DFT results

Compound & Space group & Case & measured & Theory & Remark & Result \\
\hline
Ti3Nb & Cmcm & - & - & r²SCAN & - & e-ph coupling constant 0.912; electron MFP at room temperature 1.555 nm \\
ordered Na0.25Li0.75Cl0.5I0.5 & C2 & - & - & r2SCAN+D3(BJ) & - & effective mass of electrons 0.41 m₀ \\
Sc2MgGeN4 & I-42m & on the lattice of MgSc2SiN4 & - & RS-DDH & - & computed band-gap energy 4.4 eV \\
CdPb3Se2Te2 & R-3m & - & - & HSE03 & - & computed band-gap energy 0.9 eV \\
Zn3ScAlS6 & R3m & - & - & r2SCAN+D3(BJ) & - & effective mass of electrons 0.70 m₀ \\
Cu3Pd & I4/mmm & - & Cu3Pd (Fm-3m): band gap 0 eV (a metal, no gap) & DFT-LDA & - & computed band-gap energy 0.0 eV \\
Ga3AgAs2Se2 & P-4m2 & - & - & GGA-PBEsol & - & lowest q = 0 optical phonon frequency ν_opt (minus sign if imaginary) 33.00 cm-1; lattice thermal conductivity at room temperature, averaged over x, y and z 2.986 W m-1 K-1; phonon thermal conductivity κph in the plane normal to c at room temperature 3.726 W m-1 K-1; Tr(κL)/3 at room temperature with zero isotopic mass variance 3.016 W m-1 K-1 \\
coloradoite (HgTe) & - & - & thermal conductivity 2 W/(m K) (sphalerite, 300 K) & PET-MAD-S 1.6+D3(BJ) (machine-learned potential) & - & lattice thermal conductivity at room temperature, averaged over x, y and z 1.244 W m-1 K-1; Tr(κL)/3 at room temperature with zero isotopic mass variance 1.247 W m-1 K-1 \\
GaZnZrHf & I-4m2 & - & - & HSE & - & cell volume per atom 18 Å3/atom \\
InAlPSb & R3m & - & - & SevenNet-0 (machine-learned potential) & without LO-TO splitting & maximum zone-center phonon frequency (no LO-TO splitting) 402 cm-1 \\
In2TlAl2Sb5 & Imm2 & at 3 GPa & - & optB86b-vdW & doubtful: the gap is so narrow that the bands may be crossed or inverted & computed band-gap energy 0.1 eV \\
SrAuZn2Sn & I4mm & - & - & WC & - & lowest q = 0 optical phonon frequency ν_opt (minus sign if imaginary) 54.01 cm-1 \\
Ti2IrSi3 & P4/mmm & - & - & HSE & doubtful: it includes the strain energy of another functional's geometry & formation energy -0.6 eV/atom \\
β-Ga2O3 & C2/m & - & band gap 4.9 eV (direct) & DD-r2SCANH & - & computed band-gap energy 5.2 eV \\
CoTa5 & Cmmm & - & - & GGA-PBEsol & - & mean density of states in a window of roughly ±0.2 eV centred on EF 0.757 states/eV per atom; spin polarization P close to the Fermi level 5.08 %; shear modulus (VRH average) 75.74 GPa; polycrystalline Young's modulus (Hill) 203.3 GPa; highest spin moment of any atom 0.669 μ_B; ν_VRH 0.342 \\
TiAgLiMgSe4 & I-4 & - & - & SOGGA & - & effective mass of electrons 0.78 m₀ \\